Computed values

| compound | system | theory | ionization potential [eV] |
|---|---|---|---|
| MoS₂ | isolated sheet, εyy = +1.6%, other strain components zero, y in-plane and ⊥ shortest lattice vector | PBE | 5.90 |
| ReNbS₄ | isolated sheet | HSE06@PBE | 5.95 |
| CdMnCl₄ | isolated sheet | PBE | 6.27 |
| Bi₂Te₂Se | isolated sheet | LDA | 5.53 |